{"compound": "m-HfO₂(001) on a-SiO₂", "system": "O vacancy (charge -1; spin moment 1 μB; 2.5 Å into the monoclinic HfO2 from the interface; nearest its centre are Hf at 1.9 Å, Hf at 2.1 Å and Hf at 2.2 Å) in a stack", "method": "PBEsol on HSE06 geometries", "remark": "atoms' shifts narrowly missed their lab check; one small model of the interface", "initial-state Hf 4f binding-energy shift caused by the defect (one atom 1.9 Å from the defect's centre) [eV]": -0.74, "initial-state Hf 4f binding-energy shift caused by the defect (one atom 2.1 Å from the defect's centre) [eV]": -0.71, "initial-state Hf 4f binding-energy shift caused by the defect (one atom 2.2 Å from the defect's centre) [eV]": -0.63, "initial-state Hf 4f binding-energy shift caused by the defect (one atom 2.3 Å from the defect's centre) [eV]": -0.34, "initial-state O 1s binding-energy shift caused by the defect (one atom 2.5 Å from the defect's centre) [eV]": -0.14, "initial-state O 1s binding-energy shift caused by the defect (mean over 2 atoms 2.6 Å from the defect's centre, the lower in value of 2 sorts there) [eV]": -0.19}
{"compound": "otherwise hydrogen-terminated Ge(001) 2x1 surface", "system": "reaction I* + H* → HI(g) (recombinative desorption) at neighbouring atoms of two dimers in one row (Ge-I and Sn-H), surface cell area 2.56 nm²", "method": "HSE06-D3(BJ)//r²SCAN+rVV10 with a ωB97M-V cluster correction", "remark": "not checked against measurements", "reaction energy (to the separated products) [eV]": 2.42}
{"compound": "clean Si(100)-p(2×2) with buckled dimers", "system": "Mo atom (in Cl3Mo; bonded to 3 Cl, and to 3 Si of the surface) of reacted MoCl5 (split into Cl3Mo (on Si) and 2 × Cl (on Si)), adsorbate coverage of 0.85 per nm²", "method": "r²SCAN+rVV10", "remark": "other products may be lower", "shortest bond length Mo-Cl [Å]": 2.27, "longest bond length Mo-Cl [Å]": 2.62, "shortest bond length Mo-Si (to the surface) [Å]": 2.50, "longest bond length Mo-Si (to the surface) [Å]": 2.67, "height above the adsorbate-free surface's top heavy atom [Å]": 1.3}
{"compound": "the gas-phase abstraction Al(C2H5)3 + Cl → Al(CH3CH)(C2H5)2 + HCl", "method": "ωB97X-D3(BJ)", "Hirshfeld charge on the Al in the first product [e]": 0.53, "Cl-H distance (new bond in the second product) [Å]": 1.28, "Cl-H Mayer bond order (new bond in the second product)": 0.99, "Hirshfeld charge on the Cl in the second product [e]": -0.13}
{"compound": "hydroxylated h-La₂O₃(0001) with 10.0 OH nm⁻²", "system": "surface O atom (bonded to H and 2 La, and to Ta of the adsorbate; 0.1 Å above the adsorbate-free surface's top heavy atom) beside the adsorbed product of the step O-Ta(NtBu)(NEt2)2* + H2O → O-Ta(NtBu)(NEt2)(OH)* + HNEt2 (earlier: Ta(NtBu)(NEt2)3 binds at O-H and loses NEt2 as HNEt2), adsorbate coverage of 0.83 per nm²", "method": "r²SCAN on r²SCAN+rVV10 geometries", "remark": "one of several forms of this termination; the surface is metastable, as it has a lower form; the product may have lower forms; a little less sure, as it converged slowly", "Bader charge of O (with the core hole, counting its charge) [e]": -1.04}
{"compound": "a bilayer of ZrSSe (Se-Zr-S from the bottom) on SnS2 sliding from AbC AbC to AbC BcA stacking", "system": "sites lettered from the bottom, anions in capitals, strained to a common lattice", "method": "optB86b-vdW", "remark": "not checked against measurements", "lattice constant [Å]": 3.688, "change in the electrostatic potential step (vacuum above minus below) [mV]": 43.1, "switchable 2D polarization (half the magnitude of the change in the vertical dipole per area) [pC/m]": 0.191}
{"compound": "CH₃OH* dissociation into CH₃* and OH* on F-precovered Ir(211) (12.8 F/nm²)", "system": "1.09 nm² surface supercell", "method": "harmonic transition-state theory on r²SCAN+rVV10//rev-vdW-DF2", "remark": "the same calculation in rev-vdW-DF2 missed its lab check on clean surfaces' barriers; the barrier may be far too high, as the path may not begin at the reactant's lowest pose; any barrier to entering the layer is left out", "log10 of the reaction probability per collision from the gas (300 °C, if the layer doesn't block it)": -7.3}
{"compound": "cubic Y2O3", "space_group": "Ia-3", "system": "Zr on Y's site, charge -1, on the Y site with 6 O at 2.25 to 2.33 Å, atom: O with 3 Y at 2.19 to 2.28 Å and 1 Zr at 2.74 Å, 2.7 Å from the defect", "method": "r2SCAN", "Bader charge of O (ground state) [e]": -1.45, "change in the Bader charge of O (from the perfect crystal) [e]": 0.02}
{"compound": "Ga_As near the interface of Al₂O₃-capped, cation-terminated In₀.₅Ga₀.₅As(001)", "system": "interface 2: lower cation-terminated In₀.₅Ga₀.₅As(001) against Al₂O₃, depth in In₀.₅Ga₀.₅As: 7.9 Å, nearest neighbors of site: 2 Ga + 2 In", "method": "TASK", "remark": "one site in one model; the same calculation in HSE06 missed its lab check", "effective correlation energy U (charge 0) [eV]": 0.55, "effective correlation energy U (charge -1) [eV]": 0.43}
{"compound": "B-Nb₂O₅", "system": "Cr substituting for Nb", "method": "DD-RSH-CAM", "distance from the Cr atom to its nearest neighbour, O (charge +1) [Å]": 1.88, "displacement of the Cr atom from the lattice site (charge +1) [Å]": 0.25, "distance from the Cr atom to its nearest neighbour, O (charge 0) [Å]": 1.89}
{"compound": "SiC", "space_group": "P63mc", "system": "Sc on Si's site at the Si core of the basal 90° Shockley partial, 4H polytype, Burgers vector 1/3⟨1-100⟩, line along ⟨11-20⟩, glide plane (0001), core structure: glide set, with the double-period reconstruction, one defect per 12.3 Å of line", "method": "r2SCAN", "remark": "this method missed its lab check in Si", "binding energy to the dislocation (positive if they attract, Fermi level 0.48 eV above the valence band) [eV]": 2.83, "binding energy to the dislocation (positive if they attract, Fermi level 2.4 eV above the valence band) [eV]": 1.48}
{"compound": "amorphous phase of In-Ga-Zn-O with 1:1:4 cation stoichiometry", "system": "Zn atom (with a share of the trapped electrons; neighbours O at 2.04, 2.07 and 2.11 Å; nearest metal Zn at 2.67 Å; 1.57 Å from the defect) at an O vacancy with one H 3.4 Å away (charge -1; as H on metal; the missing O was bonded to 1 Ga and 2 Zn; the metals nearest to the vacant site are Zn at 1.6 Å, Zn at 1.7 Å, Zn at 2.1 Å, Zn at 2.2 Å and Zn at 3.3 Å)", "method": "r2SCAN", "remark": "a learned potential made the glass; it may ionize in a larger cell; metals trap two of the electrons, and in HSE06 such forms are almost never as stable as charge +1; includes a lasting rearrangement of the glass", "gain of s electrons in the atom's sphere (relative to the same atom without the defect)": 0.07}
{"compound": "Ga vacancy near the interface between SiO₂ and GaN(11̄00)", "system": "0.6 Å deep in GaN from interface 2, site coordinated by 3 N and 1 O", "method": "HSE06", "remark": "one site in one model; a metastable level; includes a wider rearrangement of the stack; the carrier is trapped on other atoms nearby; not converged with the cell's size; this method missed its lab check; includes rebonding", "vertical level above valence band of GaN (charge +3 to +2) [eV]": 2.50, "relaxation energy after the vertical transition (charge +3 to +2) [eV]": 1.41, "vertical level above valence band of GaN (charge +2 to +3) [eV]": -0.14, "relaxation energy after the vertical transition (charge +2 to +3) [eV]": 1.23, "mass-weighted displacement ΔQ between the charge states (+3/+2) [amu^½ Å]": 17.4}
{"compound": "HfZrO₄", "space_group": "Pc, monoclinic", "system": "defect pair of Ti substituting for Hf and Al substituting for Hf, chemically ordered alloy, most stable configuration at every charge state", "method": "HSE06", "remark": "not checked against measurements", "relaxation volume (charge -1, Fermi level at the valence band top) [Å³]": -4.6, "relaxation volume (charge -1, Fermi level at the conduction band bottom) [Å³]": -6.3, "slope of the formation energy with tensile biaxial strain in the (001) plane (charge -1, Fermi level at the valence band top) [meV/%]": 44, "slope of the formation energy with tensile strain under uniaxial stress along [100] (charge -1, Fermi level at the valence band top) [meV/%]": -37}
{"compound": "gaseous ClF4", "system": "name: chlorine tetrafluoride", "method": "binary-encounter-Bethe (BEB) theory on G0W0 levels//ωB97X-D3(BJ)", "remark": "not checked against measurements", "electron-impact ionization rate coefficient (Maxwellian electrons, kT = 2 eV) [m³/s]": 2.2e-17, "electron-impact ionization rate coefficient (Maxwellian electrons, kT = 3 eV) [m³/s]": 3.6e-16, "electron-impact ionization rate coefficient (Maxwellian electrons, kT = 5 eV) [m³/s]": 4e-15, "electron-impact ionization rate coefficient (Maxwellian electrons, kT = 10 eV) [m³/s]": 3.2e-14}
{"compound": "regular Si atom (as a self-trapping site) near the interface of amorphous SiO2 on amorphous InGaZnO4 (model 2)", "system": "5.5 Å from interface 1 in a-SiO₂, coordinated by 4 O", "method": "r2SCAN", "remark": "one site in one model; shallow levels aren't counted", "stable charge across the gap of amorphous InGaZnO4 [e]": 0.00}
{"compound": "bare (0001) β-Si₃N₄", "system": "O atom (in OH; bonded to H, and to Si of the surface; donating an H bond to N) of reacted HCOOH (split into OH (on Si) and CHO (on N and Si)), adsorbate coverage of 0.67 per nm²", "method": "r²SCAN on r²SCAN+rVV10 geometries", "remark": "the surface is metastable, as it has a lower form; other products may be lower", "Bader charge of O (ground state) [e]": -1.49, "Bader charge of O (with the core hole, counting its charge) [e]": -0.88, "adsorbate's gain of Bader electrons with the core hole (which overstates the charge transfer)": 0.25}
{"compound": "melt-quenched amorphous InGaZnO₄ (quench rate 3 K/ps)", "system": "H atom (neighbours Ga at 1.62 Å (which has 3 O), Zn at 1.96 Å (4 O); nearest O at 2.50 and 2.75 Å) at an O vacancy holding one H (charge 0; as H on metal; the missing O was bonded to 1 In, 1 Ga and 2 Zn; nearest metals Ga at 2.0 Å, In at 2.1 Å, Zn at 2.1 Å, Ga at 2.9 Å and Zn at 3.3 Å)", "method": "HSE06 on r²SCAN geometries", "remark": "not checked against measurements; a learned potential made the glass; this form is never the stable one in HSE06", "isotropic ¹H hyperfine coupling [MHz]": 29.6, "principal ¹H hyperfine value (smallest in size) [MHz]": 25.2, "principal ¹H hyperfine value (middle in size) [MHz]": 27.4, "principal ¹H hyperfine value (largest in size) [MHz]": 36.2}
{"compound": "Ge", "space_group": "Fd3̄m, cubic", "system": "Ge-site Ti impurity at the 90-degree Shockley partial dislocation, Burgers vector 1/6⟨112⟩, line along ⟨110⟩, glide plane (111), core structure: glide set, with the double-period reconstruction, one defect per 16.1 Å of line", "method": "r2SCAN", "remark": "not checked against measurements", "transition level above the bulk valence band (0/-1, at the core) [eV]": 0.08}
{"compound": "adsorbate-free Pd (111) facet", "system": "surface Pd atom (bonded to H and 9 Pd; level with the adsorbate-free surface's top heavy atom; one of 2 alike) beside reacted HCl (split into Cl (on Pd) and H (on Pd)), adsorbate coverage of 0.95 per nm²", "method": "r²SCAN on r²SCAN+rVV10 geometries", "remark": "other products may be lower", "Bader charge of Pd (ground state) [e]": 0.01, "Bader charge of Pd (with the core hole, counting its charge) [e]": 0.20, "range of the initial-state Pd 3d5/2 shifts over the like atoms (highest less lowest) [eV]": 0.09}
{"compound": "RhSi", "space_group": "Pnma, orthorhombic", "system": "Be diffusing by the vacancy mechanism, Si-substitutional, in a pair with V_Si, axes chosen so that c > a > b, rich limits at Δμi = 0 or zero vacancy formation energy, whichever is reached first, without other compounds", "method": "optB86b-vdW on r²SCAN geometries", "remark": "the same calculation in r2SCAN missed its lab check; diffusion in real samples may be far faster", "activation energy of diffusion with equilibrium vacancies (Rh-rich) [eV]": 2.21, "activation energy of diffusion with equilibrium vacancies (Si-rich) [eV]": 3.78}
{"compound": "single sulfur atom on the (100) face of molybdenum", "method": "PBEsol", "remark": "not checked against measurements", "adsorption energy from the free atom (negative if bound) [eV]": -7.306}
{"compound": "aqueous oxidation of the Ge-Ge bond of GeH3-GeH3 (a cluster model of germanium) by ClO⁻", "system": "one-step oxidation, [etchant] = 1 M, 3 extra explicit H2O", "method": "ωB97M-V/SMD//B3LYP-D4", "remark": "this method missed its lab check; the change with temperature is unreliable; only the oxidant's O transfer was searched, and its Cl transfer may be much faster; ωB97M-V's barriers for Ge and SiGe are far above those from measured etch rates", "Gibbs energy barrier at 80 °C (largest rise from the reactants or any minimum reached first) [kJ/mol]": 139.6, "log10 of the Eyring rate per bond in s⁻¹ (80 °C, 1 mol/L of etchant)": -7.8}
{"compound": "adsorbed Pd monomer on ML 1T-ZrS₂", "method": "transition-state theory on r²SCAN+rVV10", "remark": "this method missed its lab check on barriers", "rate per path of hopping in the easiest direction (25 °C) [s⁻¹]": 0.38, "rate per path of hopping in the easiest direction (100 °C) [s⁻¹]": 150, "rate per path of hopping in the easiest direction (250 °C) [s⁻¹]": 130000, "rate per path of hopping in the easiest direction (400 °C) [s⁻¹]": 5.8e+06}